First-principles data

At the r2SCAN+rVV10 level, the reaction HfCp(OMe)3 → C8H13HfO3* + H* (by C-H scission, on the surface's metal atoms; HfCp(OMe)3 = (cyclopentadienyl)trimethoxohafnium) on bare cubic TaN(100), distorted (1.54 nm² cell) (remark: a structure isn't fully relaxed; the ideal slab's distortion is peculiar to this cell) shows a QTAIM charge of the reacting Ta atom at the transition state of 1.78 e, a QTAIM charge of the reacting C atom at the transition state of -0.53 e and a QTAIM charge of the reacting H atom at the transition state of -0.16 e.